Computed values

With r2SCAN+rVV10, we obtain for rhombohedral BaIn2Sb2 in R-3m, no. 166 (remark: metallic, and in good metals electrons carry most of the heat) a Pugh ratio (K/G) of 1.76, a longitudinal sound velocity v_L of 3.50 km/s, a shear sound velocity of 1.99 km/s, a mean acoustic wave velocity of 2.22 km/s, a θ_Debye of 201 K and a minimum lattice thermal conductivity of 0.39 W/(m·K).
With DFT-r2SCAN, we obtain for cubic HfZrNi4 in F-43m, no. 216 (remark: metallic, and in good metals electrons carry most of the heat) a Pugh ratio (K/G) of 2.15, a longitudinal sound velocity v_L of 5.45 km/s, a shear sound velocity of 2.92 km/s, a mean acoustic wave velocity of 3.26 km/s, a θ_Debye of 406 K and a minimum lattice thermal conductivity of 1.1 W/(m·K).
Calculations on monoclinic RbKCdI4 in P21/m, no. 11 with r2SCAN+rVV10 yield a mean Bader atomic volume of rubidium of 30.8 Å^3, a mean Bader atomic volume of potassium of 23.5 Å^3, a mean Bader atomic volume of cadmium of 22.3 Å^3 and a mean Bader atomic volume of iodine of 56.5 Å^3.
Calculations on cubic Zr4Cu2C in Fd-3m, no. 227 with DFT-r2SCAN yield an interband ε_2 at 0.5 eV of 78, an interband ε_2 at 0.75 eV of 49, an interband ε_2 at 1 eV of 32, an interband ε_2 at 1.25 eV of 26, an interband ε_2 at 1.5 eV of 21 and an interband ε_2 at 2 eV of 18.